Computed values

crystal & space group & case & method & result \\
\hline
RbCrS$_{2}$O$_{6}$ & P6$_{3}$mc & - & r2SCAN & total magnetic moment per atom 0.30 μB/atom \\
Ge$_{2}$Sn$_{3}$SiN$_{8}$ & Pm & +1.5% biaxial strain in the (100) plane & r2SCAN & strain energy per atom 5.101 meV per atom; mean in-plane stress (negative in compression) 4.062 GPa \\